With DFT-HSE06, we obtain for a slab model of the (001) surface of SnTaTi (about 7 Å thick, with Sb for the outermost Sn) a density of states within about 0.2 eV of the Fermi energy of 0.431 states/eV per atom. With DFT-PBEsol, we obtain for the AlPt₅ (101̄0) surface (No. 189) (8.3 Å film) a density of states within about 0.2 eV of the Fermi energy of 1.229 states/eV per atom. With DFT-r2SCAN, we obtain for the AlWTa₂ (110) surface (No. 123) (9.4 Å film) a density of states within about 0.2 eV of the Fermi energy of 0.719 states/eV per atom. With r2SCAN+SOC, we obtain for the (10-10) surface of ScZr3Ru4 (R-3m) (6.6 Å film) a density of states within about 0.2 eV of the Fermi energy of 0.723 states/eV per atom. With DFT (LDA), we obtain for a slab model of the (111) surface of Pb₃Yb (about 8 Å thick) a density of states within about 0.2 eV of the Fermi energy of 0.639 states/eV per atom. With WC, we obtain for the (100) surface of Ta3Al2 (P4/mbm) (6.9 Å film) a density of states within about 0.2 eV of the Fermi energy of 0.796 states/eV per atom. Calculations on the Sn₂In₃Au₃ (110) surface (No. 25) (4.8 Å film) with WC yield a density of states within about 0.2 eV of the Fermi energy of 0.433 states/eV per atom. Calculations on the (110) surface of TiV2Ru (F-43m) (4.2 Å film) with DFT-PBEsol yield a density of states within about 0.2 eV of the Fermi energy of 1.285 states/eV per atom. With DFT-PBEsol, we obtain for W₄Ta₅ (No. 139) a density of states within about 0.2 eV of the Fermi energy of 0.755 states/eV per atom, a GH of 78.79 GPa, a Young's modulus (Voigt–Reuss–Hill average) of 214.2 GPa, an elastic stiffness coefficient c11 of 374.1 GPa, an elastic stiffness coefficient c12 of 195.7 GPa and an elastic stiffness coefficient c13 of 189.0 GPa. With DFT-HSE06, we obtain for the NiRuMo (010) surface (No. 11) (10.6 Å film) a density of states within about 0.2 eV of the Fermi energy of 0.657 states/eV per atom. With DFT-PBEsol, we obtain for In₃NiPt₂La₃ (No. 189) a density of states within about 0.2 eV of the Fermi energy of 0.788 states/eV per atom, a GH of 26.79 GPa, a Young's modulus (Voigt–Reuss–Hill average) of 73.20 GPa, an elastic stiffness coefficient c11 of 124.6 GPa, an elastic stiffness coefficient c12 of 55.28 GPa and an elastic stiffness coefficient c13 of 90.67 GPa. Calculations on the Al₃Ag₄ (010) surface (No. 8) (5.9 Å film) with DFT-HSE06 yield a density of states within about 0.2 eV of the Fermi energy of 0.295 states/eV per atom. With DFT-PBEsol, we obtain for CaRuB (P4/nmm) a density of states within about 0.2 eV of the Fermi energy of 0.569 states/eV per atom, a GH of 29.73 GPa, a Young's modulus (Voigt–Reuss–Hill average) of 72.30 GPa, an elastic stiffness coefficient c11 of 166.2 GPa, an elastic stiffness coefficient c12 of 42.44 GPa and an elastic stiffness coefficient c13 of 7.05 GPa. Calculations on a (001) film of SrCuSn2 (about 9 Å thick, with Al for the outermost Sn) with DFT-PBEsol yield a density of states within about 0.2 eV of the Fermi energy of 0.487 states/eV per atom. Calculations on the Au₇InGe₂ (100) surface (No. 139) (4.3 Å film) with DFT-HSE06 yield a density of states within about 0.2 eV of the Fermi energy of 0.208 states/eV per atom. Calculations on a (100) film of AgCu4Al2 (about 8 Å thick (on the ordered crystal's own axes)) with DFT-r2SCAN yield a density of states within about 0.2 eV of the Fermi energy of 0.306 states/eV per atom. With DFT-r2SCAN, we obtain for the Cu₅Mg (110) surface (No. 12) (10.0 Å film) a density of states within about 0.2 eV of the Fermi energy of 0.334 states/eV per atom. Calculations on the (010) surface of CeRuSn (C2/m) (7.1 Å film) with DFT-r2SCAN yield a density of states within about 0.2 eV of the Fermi energy of 1.216 states/eV per atom. Calculations on the InAg₂ (001) surface (No. 63) (7.2 Å film) with DFT-r2SCAN (remark: doubtful) yield a density of states within about 0.2 eV of the Fermi energy of 0.469 states/eV per atom. Calculations on the Cr₈V (100) surface (No. 139) (8.5 Å film) with r2SCAN+rVV10 (remark: doubtful: a missing or small moment may come from starting with too little spin, or none) yield a density of states within about 0.2 eV of the Fermi energy of 0.933 states/eV per atom. With HISS, we obtain for Mo₈W (No. 139) a density of states within about 0.2 eV of the Fermi energy of 0.378 states/eV per atom. Calculations on the Cu₂Hf (112̄0) surface (No. 191) (12.7 Å film) with DFT-HSE06 yield a density of states within about 0.2 eV of the Fermi energy of 0.452 states/eV per atom. With DFT-HSE06, we obtain for the Pd₂BaGe (112̄0) surface (No. 194) (10.9 Å film) (remark: doubtful) a density of states within about 0.2 eV of the Fermi energy of 0.543 states/eV per atom. With DFT-HSE06, we obtain for GaNi₅Se₂ (No. 139) a density of states within about 0.2 eV of the Fermi energy of 0.320 states/eV per atom.